DFT results

crystal, symmetry, functional, bulk/shear modulus ratio, speed of sound (longitudinal) [km/s], shear wave velocity [km/s], vm [km/s], Debye temperature (ΘD) [K], minimum lattice thermal conductivity [W/mK]
La₃CoSiS₇, "P6₃, #173", r2SCAN, 2.03, 4.96, 2.70, 3.01, 319, 0.73
Ca₂AgTeO₆, "P1, #1", r2SCAN, 2.72, 5.43, 2.70, 3.03, 381, 1.1